vdW-DF-cx predicts that YSc2AlN4 (space group P2/m) has a V/N of 11.5 Å³ per atom.